Q: What does r2SCAN give for Sc₂Mn₂N₃Cl₃ (P6̄m2)?
A: The net magnetic moment is 0.7 μB/atom.

Q: What does PBE+U give for GdMoO₄Br (P1̄)?
A: The net magnetic moment is 1.0 μB/atom.

Task: estimate the PBEsol result for CaCo₂Ge₂ (I4/mmm) (on the lattice of CaPd2Ge2).
Answer: net magnetic moment 0.2 μB/atom

Task: estimate the LDA result for PrCu₃C₂ (P6/mmm).
Answer: net magnetic moment 0.4 μB/atom

Q: What does HSEsol give for Mn₅Se₈ (C2/m)?
A: The net magnetic moment is 0.2 μB/atom.

Task: estimate the PBE result for C15b HfNi₅ (remark: doubtful).
Answer: net magnetic moment 0.1 μB/atom

Q: What does rVV10 give for CrPtS4 (P2/m)?
A: The net magnetic moment is 0.4 μB/atom.

Task: estimate the PBEsol result for Fe₂PtNi (Pmm2).
Answer: net magnetic moment 1.6 μB/atom

Task: estimate the PBEsol result for Cu3Au-type Ni₃Pt.
Answer: net magnetic moment 0.6 μB/atom
As measured, it has a saturation moment per atom of 0.415 μB (Cu3Au type, 0 K, ordered state).

Q: What does PBEsol give for KTiS₂ (R3̄m) (-3% biaxial strain in the (11-20) plane)?
A: The net magnetic moment is 0.2 μB/atom.

Task: estimate the PBE result for Fe7Rh4Ni3 (Pm).
Answer: net magnetic moment 1.5 μB/atom

Task: estimate the PBEsol result for bismuth chromite (P4mm) (at 6 GPa).
Answer: net magnetic moment 0.6 μB/atom
In experiments on BiCrO3 (C2/c) at ambient pressure, the saturation moment per atom is 0.01 μB (in a saturating field, approximate weak net moment of antiferromagnet, below 120 K).